When vanadium (V, which isn't a vacancy) on Zn's site in wurtzite ZnO (space group P63mc) is calculated with r2SCAN, the number of unpaired electrons in the +3 charge state is 0.0, the number of unpaired electrons in the +2 charge state is 1, the number of unpaired electrons in the +1 charge state is 2, the local magnetic moment on the V atom in charge state +2, within its PAW sphere is 0.96 μB and the local magnetic moment on the V atom in charge state +1, within its PAW sphere is 1.82 μB.